Simulation summary

According to r2SCAN (VASP, on a learned potential's structure, cutoff ev: 450, mesh ang: 45, semicore: True), a Σ17(530) grain boundary in Mo has a boundary energy of 2.08 J/m².

At the HSE06 (CP2K, on relaxed structures, arrangements: 3) level, Bi hopping along Si⁰-Si¹⁺-O at a Si(001)/SiO2 interface, model B (entry 66: Si-Si 2.44 Å, Si-O-Si 167°) shows a formation energy relative to the atom in crystalline Si of 1.96 eV.

According to kinetic Monte Carlo on BEEF-vdW (VASP), oxygen on a monolayer of Ru on Re(0001), after 30 L of O2 at 400 K has an oxygen coverage of 0.55 ML.

According to r2SCAN (our DFT code), O on the Os(0001)-supported Ir monolayer with an interlayer of Ru has a O adsorption energy from 1/2 to 1 ML of -0.26 eV.

According to LDA (CP2K, on a learned potential's structure, grid ry: 600, mesh ang: 28, transmission mesh ang: 130), the Mo Σ3(111) grain boundary with S substituted at the tight site has a specific resistance of 1.245 fΩ m².

At the r2SCAN level, the ruthenium (21-30) grain boundary in its second configuration with the tight site vacant shows a segregation energy per defect of -0.933 eV, a boundary energy of 2.905 J/m², an excess volume of 0.587 Å and a specific resistance of 1.360 fΩ m².

At the HSE06+SOC level, Se_Si at the a-Ti<sub>0.33</sub>(Si,Ge)0.67/Si<sub>0.5</sub>Ge<sub>0.5</sub> contact (sample 4, plane 4, site 1, neighbours: 1 Ge, 3 Si) shows a segregation energy from the bulk of -0.39 eV and a shift of the electron barrier of -0.523 eV.

At the BEEF-vdW (VASP, free layers: 2, k points: 12, layers: 4) level, O<sub>ads</sub> on Hf(0001) covered with one monolayer of Sc shows a O adsorption energy at 1/4 ML of -5.87 eV.

According to r2SCAN, B for Si in plane 2 (site 4, with 4 Si as neighbours) at a contact of amorphous Pt0.50Si0.50 on Si, sample 2 has a volume added by the dopant of -11.7 Å³, an energy left once the dopant is taken out of 0.00093 eV and a volume change left once the dopant is taken out, in size of 0.033 Å³.

According to r2SCAN, the Ru (20-21) GB co-doped with S (interstitial position 1) and O (large-volume substitutional position) has a segregation energy per defect of -1.67 eV, a boundary energy of -1.21 J/m², an excess volume of 1.03 Å and a specific resistance of 0.925 fΩ m².

At the HSE06+SOC level, C for Si in plane 3 (site 3, with 4 Si as neighbours) at a contact of amorphous Ti0.50Si0.50 on Si, sample 7 shows a segregation energy from the bulk of -0.1 eV and a shift of the electron barrier of 0.092 eV.

At the r2SCAN level, C for Ge in the film (site 3, with 4 Ti and 3 Si as neighbours) at a contact of amorphous Ti0.50(Si,Ge)0.50 on Si0.5Ge0.5, wide sample 3 shows a volume added by the dopant of -22.6 Å³, an energy left once the dopant is taken out of 0.00077 eV and a volume change left once the dopant is taken out, in size of 0.32 Å³.

According to CCSD(T) (Psi4, basis: cc-pV(T+d)Z), the insertion reaction of Ga(CH<sub>3</sub>) with the H<sub>3</sub>Si-Br bond has a reaction energy of -123.68 kJ/mol.

At the r2SCAN (VASP, relaxed, arrangements: 3, force limit: 0.015, mesh: 3) level, the Si(110)/SiO<sub>2</sub> interface (model A) with Si hopping via O-Si⁴⁺-O around site 8 (θ(Si-O-Si) = 129°, 153°) shows a formation energy relative to the atom in crystalline Si of 3.74 eV.

At the ωB97M-V (Psi4) level, the oxidative addition of the H<sub>3</sub>Si–OH bond to SiH(OCH<sub>3</sub>) shows a binding energy of the complex of 32.86 kJ/mol.

At the CCSD(T) at the basis limit level, the oxidative addition of the H<sub>3</sub>CH<sub>2</sub>Si–OH bond to Al(SiH<sub>3</sub>) shows an insertion barrier of 9.76 kJ/mol and a reaction energy of -160.57 kJ/mol.

According to r2SCAN, S_Si at the a-Ti<sub>0.33</sub>(Si,Ge)0.67/Si<sub>0.5</sub>Ge<sub>0.5</sub> contact (sample 4, plane 3, site 2, neighbours: 1 Ge, 3 Si) has a volume added by the dopant of 11.1 Å³, an energy left once the dopant is taken out of 0.0011 eV and a volume change left once the dopant is taken out, in size of 0.12 Å³.

According to r2SCAN (CP2K, on a learned potential's structure, mesh ang: 28, transmission mesh ang: 130), a Σ5(310) grain boundary in Cu with S for its tight atom has a specific resistance of 0.795 fΩ m².

At the LDA (CP2K, on a learned potential's structure) level, the Cu Σ9(221) grain boundary shows a specific resistance of 0.237 fΩ m².

At the r2SCAN (our DFT code, on a learned potential's structure, mesh ang: 32) level, the Mo Σ3(111) grain boundary with N substituted at the loose site (2× supercell) shows a segregation energy per defect of -1.38 eV and a boundary energy of 1.44 J/m².

At the the mean of r2SCAN and BEEF-vdW level, O2 on a monolayer of Rh on Re(0001), with oxygen at 1/4 ML shows a O2 dissociation barrier of 0.00 eV, a O2 dissociative adsorption energy of -1.74 eV and a work function before O2 arrives of 5.95 eV.

According to r2SCAN (our DFT code, on a learned potential's structure, mesh ang: 28, transmission mesh ang: 130), a Σ3(112) grain boundary in W with P in hole 1 has a specific resistance of 1.355 fΩ m².

At the PET-MAD (a learned potential) level, the Ir Σ27(115) GB with P and H interstitials at sites 1 and 3 respectively shows a segregation energy per defect of -1.37 eV, a boundary energy of 0.35 J/m² and an excess volume of 0.695 Å.

According to PET-MAD (a learned potential), the O–Hf–NH migration pathway of carbon around site 11 at the interface between Si(110) and SiO<sub>2</sub> with Hf in place of Si⁴⁺ and NH in place of O (model A, Si–O–Si angles of 131° and 134°) has an energy change in the hop of -1.57 eV.